{"formula": "AlWCo6", "sg": "P-6m2", "xc": "r2SCAN", "remark": "doubtful: it includes the strain energy of another functional's geometry", "formation energy [eV/atom]": 0.02}
{"formula": "ordered ReS1.5Se0.5", "sg": "P-3m1", "xc": "r2SCAN+D3(BJ)", "formation energy [eV/atom]": -0.33}
{"formula": "NaMnAsO4", "sg": "Pnma", "xc": "PBE+U", "formation energy [eV/atom]": -2.03}
{"formula": "BNbC2", "sg": "R3m", "xc": "revPBE", "remark": "doubtful: it includes the strain energy of another functional's geometry", "formation energy [eV/atom]": 0.52}
{"formula": "Li2BaSi4", "sg": "Ima2", "xc": "r2SCAN+D4", "formation energy [eV/atom]": -0.24}
{"formula": "B2 RuNb", "sg": "Pm-3m", "xc": "LDA", "formation energy [eV/atom]": -0.15}
{"formula": "CrNi4", "sg": "I4/m", "xc": "r2SCAN", "remark": "doubtful: it includes the strain energy of another functional's geometry", "formation energy [eV/atom]": 0.10}
{"formula": "SnAs2Se4", "sg": "I-4m2", "xc": "r2SCAN", "formation energy [eV/atom]": -0.05}
{"formula": "CaTi4O8", "sg": "R-3m", "xc": "r2SCAN", "remark": "doubtful: it includes the strain energy of another functional's geometry", "formation energy [eV/atom]": -3.26}
{"formula": "Ti2CSi", "sg": "Pmc2_1", "xc": "r2SCAN", "formation energy [eV/atom]": -0.55}
{"formula": "ZrW2N3", "sg": "P-3m1", "xc": "PET-OMat-S (machine-learned potential)", "formation energy [eV/atom]": -0.50}
{"formula": "CaTiO2Se", "sg": "Amm2", "xc": "r2SCAN", "remark": "doubtful: it includes the strain energy of another functional's geometry", "formation energy [eV/atom]": -2.57}
{"formula": "Cu3Au3Sn2", "sg": "R-3m", "xc": "PBEsol", "formation energy [eV/atom]": 0.04}
{"formula": "Fe13Ni3", "sg": "P4/mmm", "xc": "PBEsol", "formation energy [eV/atom]": 0.04}
{"formula": "FeNi", "sg": "R-3m", "xc": "vdW-DF-cx", "formation energy [eV/atom]": 0.01}
{"formula": "Ruddlesden–Popper KLaTiO4", "xc": "LDA", "remark": "doubtful: it includes the strain energy of another functional's geometry", "formation energy [eV/atom]": -3.32}